{"compound": "In4N3P", "space_group": "P-43m", "system": "Te_P, 1 in 4", "method": "PET-OMat-S (machine-learned potential)", "energy of substitution [eV]": 0.74}
{"compound": "Al4CuPt3", "space_group": "R3", "system": "Ge_Al (next to 1 Cu and 6 Pt), 1 in 16", "method": "PBE", "remark": "doubtful: it includes the strain energy of another functional's geometry", "energy of substitution [eV]": 1.84}
{"compound": "hcp Au", "space_group": "P6_3/mmc", "system": "Ni_Au, 1 in 36", "method": "PBEsol", "energy of substitution [eV]": 0.33}
{"compound": "A15 AuTi3", "system": "Cu_Au, 1 in 8", "method": "PET-OMat-S (machine-learned potential)", "energy of substitution [eV]": 1.32}
{"compound": "rock-salt TiN", "space_group": "Fm-3m", "system": "Cl substituting for N, 1 in 16", "method": "SevenNet-l3i5 (machine-learned potential)", "energy of substitution [eV]": 3.63}
{"compound": "hexagonal Rb3Sb", "space_group": "P6_3/mmc", "system": "Sn_Sb, 1 in 6", "method": "AM05", "remark": "doubtful: it includes the strain energy of another functional's geometry", "energy of substitution [eV]": 1.63}
{"compound": "Al5CuMoW", "space_group": "P4/mmm", "system": "Co_W, 1 in 4", "method": "PET-OMat-S (machine-learned potential)", "energy of substitution [eV]": -0.25}
{"compound": "N3Ti2Zr", "space_group": "C2/m", "system": "Mo_Zr, 1 in 5", "method": "vdW-DF-cx", "remark": "doubtful: it includes the strain energy of another functional's geometry", "energy of substitution [eV]": 2.70}
{"compound": "Ag5O6Pb2", "space_group": "P-31m", "system": "Na_Ag (3-fold site), 1 in 10", "method": "PBEsol", "energy of substitution [eV]": -2.31}
{"compound": "Zr2CN", "space_group": "Pmmm", "system": "S substituting for N, under +3% of biaxial strain in the (100) plane ({110} on the underlying cubic axes), 1 in 8", "method": "PBEsol", "energy of substitution [eV]": 1.04}
{"compound": "lautite (AsCuS)", "system": "Te_S, 1 in 8", "method": "SevenNet-l3i5 (machine-learned potential)", "energy of substitution [eV]": 0.48}
{"compound": "S3SeSnTi", "space_group": "P3m1", "system": "P_Se, 1 in 4", "method": "PBE+D3(BJ)", "energy of substitution [eV]": 1.75}
{"compound": "Ge2STe", "space_group": "Cm", "system": "In_Ge (site 4 of 4), 1 in 16", "method": "SevenNet-0 (machine-learned potential)", "remark": "doubtful: it relaxed to a cell whose proportions differ from the given one's by over 8%", "energy of substitution [eV]": -0.48}
{"compound": "C2HfN2Nb3", "space_group": "P-6m2", "system": "B_N, 1 in 8", "method": "PBE", "remark": "doubtful", "energy of substitution [eV]": 2.19}
{"compound": "rhombohedral Ca3O5Si", "space_group": "R3m", "system": "N_O (site 1 of 9), 1 in 15", "method": "optB88-vdW", "remark": "doubtful: it includes the strain energy of another functional's geometry", "energy of substitution [eV]": 5.62}
{"compound": "O3PbSi", "space_group": "Pm-3m", "system": "N_O, 1 in 24", "method": "PBE", "energy of substitution [eV]": 4.38}